Simulation summary

Within MACE-MPA-0+D3(BJ) (machine-learned potential), an In-for-Cd substitution in BaCdAsF [#129] (1 in 8) is found to have a substitutional energy of -0.09 eV. Within DFT-LDA, FeB-type ZrGe(100) (10.5 Å film) is found to have a mean density of states in a window of roughly ±0.2 eV centred on E_F of 0.571 states/eV per atom. Ga substituting for Si in Ge3Si3N8 [R3] (1 in 6) was studied in DFT-LDA, where its net spin magnetic moment per cell equals 0.991 μB and its largest local magnetic moment (spin contribution) equals 0.048 μB. Within r²SCAN+rVV10, ZrTiGe2Si2(110) [#22] (6.5 Å film) is found to have a mean density of states in a window of roughly ±0.2 eV centred on E_F of 0.455 states/eV per atom.